According to PBE0-D3(BJ) on r²SCAN+rVV10 geometries, the reaction Si-O + HCl → Si-Cl + H-O of one molecule with one Si-O bond in amorphous SiOₓ with x = 1.5 (modelled as Si44O66) (at one 1.63 Å bond picked as typical, with the attacked Si bonded to 3 O and 1 Si, and the leaving O to 2 Si at an angle of 146° to the bond) (remark: barely checked against measurements; the glass is a bond-switching model; probably about 0.2 eV too low, to judge by coupled cluster on molecules; the attacked bond doesn't fully break) has a relative TS energy ΔE$_{TS}$ (w.r.t. the gas-phase reactant and guest-free glass) of 1.35 eV and an activation energy E$_a$ from the lowest-energy pre-reaction state at the bond of 1.16 eV. According to r²SCAN with half a core hole, an O atom (neighbours Ga at 1.84 Å (which has 4 O), Ga at 1.86 Å (4 O), Zn at 2.01 Å (5 O)) in amorphous In-Ga-Zn oxide (In:Ga:Zn = 2:3:1) (defect-free, quenched sample 3, 1 eV broadening, energy scale calibrated to ZnO's measured peak) (remark: not checked against measurements; a learned potential made the glass) has an O K-edge XANES peak height (absolute cross section, peak 1 of 2) of 0.74 Mb and a σ$_{abs}$ at O K-edge peak 2 of 2 of 1.26 Mb. According to TASK, a Si vacancy near the interface of nitrided SiO2 on the polar faces of 4H-SiC (1.3 Å into the 4H-SiC from interface 2, the C face, (000-1), of 4H-SiC against nitrided SiO2, at a site bonded to 2 C + 2 N) (remark: one site in one model; the defect moves or rebonds away from this site; includes a wider rearrangement of the stack; not converged with the cell's size; the same calculation in HSE06 missed its lab check) has a position of the +2/0 charge transition level relative to the valence-band maximum of 4H-SiC of 1.18 eV. According to HSE06 hybrid DFT, a vacancy on the Al sublattice complexed with N on the O site (V$_{Al}$–N$_{O}$) in θ-Al$_2$O$_3$ (charge -3, spin 1/2, on the Al site with 4 O at a mean 1.77 Å and the O site with 3 Al at a mean 1.83 Å, about Cs symmetry, nucleus: Al with 4 O at 1.75 to 1.78 Å, 4.25 Å from the atom with the most spin) (remark: the isotropic part lacks core polarization) has an aluminum-27 A-tensor principal value closest to zero of 5.17 MHz, an intermediate-magnitude principal value of the ²⁷Al hyperfine tensor of 5.26 MHz and a principal ²⁷Al hyperfine coupling of largest magnitude of 7.42 MHz. According to LC-ωPBE-D3(BJ)/SMD//B3LYP-D4, the aqueous oxidation of the Si-H bond of Si(OH)-H on an edge of a ten-atom cage cut from silicon and capped with H, as on a (100) face (a cluster model of silicon) by peracetic acid with HF (3 more explicit waters, c(etchant) = 1 mol/L, etchant preassembled, oxidation in multiple steps) (remark: this method missed its lab check) has a ΔG$_{RC}$ relative to isolated reactants (T = 25 °C) of 18.6 kJ/mol, a Gibbs energy change at 25 °C on going from the separated reactants to transition state 1 (Si-O formation accompanied by 2 H transfers) of 47.6 kJ/mol, a relative Gibbs energy of the intermediate adduct (25 °C, separated reactants taken as zero) of 32.0 kJ/mol, a relative Gibbs free energy of transition state 2 vs. separated reactants, H–O bond forming, Si–H and O–O bonds breaking and 4 H transfers, at 25 °C of 113.4 kJ/mol and a relative Gibbs energy of the post-reaction complex (25 °C, separated reactants as zero) of -436.2 kJ/mol. At the ωB97M-V//ωB97X-D3(BJ) level, the gas-phase dissociation SeMe(NiPr2)⁻ (in loosely held pieces) → Se(NiPr2)⁻ + CH3 (remark: not checked against measurements) shows a dissociation energy at 0 K of 1.02 eV. At the r2SCAN meta-GGA level, a C interstitial complexed with substitutional Ge (C$_{i}$–Ge$_{C}$) in cubic C in Fd$\bar{3}$m, no. 227 (lowest formation energy configuration for each q) shows a defect relaxation volume in charge state -1 at E$_F$ = E$_{VBM}$ of 21.6 Å3, a relaxation volume at charge -1, Fermi level at the bottom of the conduction band of 20.8 Å3, a minimum dE_f/dε over defect orientations for biaxial tensile strain in the (001) plane, q = -1, E$_F$ at the VBM of -1300 meV/%, a max. slope of formation energy vs. (001) biaxial tensile strain across orientational variants of the defect, q = -1, E$_F$ = VBM of -657 meV/%, a rate of change of the formation energy with uniaxial-stress tensile strain along [110], q = -1, Fermi energy at the valence band edge, lowest value over orientations of -702 meV/% and an upper limit over orientations of the formation energy vs. tensile strain slope, uniaxial stress along [110], charge -1, Fermi energy at the valence band edge of -272 meV/%. At the r2SCAN meta-GGA level, an O atom (bonded to 1 In, 1 Ga and 2 Zn; 2.61 Å from the defect) at interstitial H (charge -1; as H on metal; nearest metals Zn at 1.6 Å, Zn at 1.8 Å, Zn at 2.6 Å, Ga at 2.9 Å and Ga at 3.4 Å) in amorphous In-Ga-Zn-O (In:Ga:Zn = 1:3:6) (remark: not checked against measurements; a learned potential made the glass; usually not the lowest form at this charge; includes a lasting rearrangement of the glass; without the cell's charged background, about 0.2 eV higher per unit of positive charge; with the core hole its sign may differ) shows an initial-state O 1s core-level binding energy shift relative to the O average in the defect-free film of -0.04 eV and an O 1s binding energy shift in the initial-state approximation, relative to the same atom without the defect of -0.19 eV.